strontium iron tungsten oxide (Sr2FeWO6) (space group P-1, #2) by r2SCAN+U => formation energy from the elements -2.7 eV/atom
holmium aluminum germanide (Ho2Al3Ge4) (space group Cmce, #64) by r²SCAN => formation energy from the elements -0.5 eV/atom
Ta-Cr-Fe compound Ta4CrFe3 (space group P4/mmm, #123) by r²SCAN => formation energy from the elements 0.0 eV/atom
InZrTaO6 (space group P-31c) by r²SCAN => formation energy from the elements -2.9 eV/atom
Ti-Cr-Ga compound Ti5CrGa2 (space group P-4m2, #115) by r²SCAN => formation energy from the elements -0.3 eV/atom
Ti4CrAu3 (space group P4/mmm) by r²SCAN => formation energy from the elements -0.3 eV/atom
CaRhN (space group P4/mmm) by r²SCAN => formation energy from the elements -0.7 eV/atom
lanthanum cobalt germanide (LaCo2Ge) (space group P63/mmc, #194) by r²SCAN => formation energy from the elements -0.3 eV/atom
francium silver chloride (Fr5AgCl4) (space group I4/mmm, #139) by r2SCAN+rVV10 => formation energy from the elements -1.7 eV/atom
VRhP (space group Pnma) by r²SCAN => formation energy from the elements -0.9 eV/atom
HfZr5In3 (space group P63/mcm) by r²SCAN => formation energy from the elements -0.3 eV/atom
Au-Al-Sn compound Au2AlSn (space group R-3m, #166) by r²SCAN => formation energy from the elements -0.2 eV/atom
Ba3Ce2PuO9 (space group P-3m1) by r²SCAN => formation energy from the elements -3.4 eV/atom
thallium silver uranium sulfide (Tl2AgU2S6) (space group C2/m, #12) by r2SCAN+rVV10 => formation energy from the elements -1.1 eV/atom
Au-Cu-Al compound Au2CuAl (space group P4/mmm, #123) by r²SCAN => formation energy from the elements -0.2 eV/atom
strontium manganese iron oxide (Sr5MnFe4O10) (space group Cmmm, #65) by r2SCAN+U => formation energy from the elements -2.3 eV/atom
MgNi2Si (space group Pnma) by r²SCAN => formation energy from the elements -0.4 eV/atom
Zr-Zn-Al compound Zr2Zn2Al (space group P4/mbm, #127) by r²SCAN => formation energy from the elements -0.4 eV/atom
yttrium scandium gallium carbide (YSc2GaC) (space group P4/mmm, #123) by r²SCAN => formation energy from the elements -0.7 eV/atom
yttrium manganese selenide (YMnSe3) (space group Pnma, #62) by r²SCAN => formation energy from the elements -1.4 eV/atom
tantalum gallium nitride (Ta4Ga2N) (space group Pbam, #55) by r²SCAN => formation energy from the elements -0.5 eV/atom
copper iron aluminum oxide (CuFeAlO4) (space group C2221, #20) by r2SCAN+U => formation energy from the elements -2.0 eV/atom
barium neodymium copper oxide (Ba4Nd2Cu2O9) (space group P-4n2, #118) by r²SCAN => formation energy from the elements -2.6 eV/atom
C2H12MoN6O4 (space group P21/m, #11) by r2SCAN+rVV10 => formation energy from the elements -0.7 eV/atom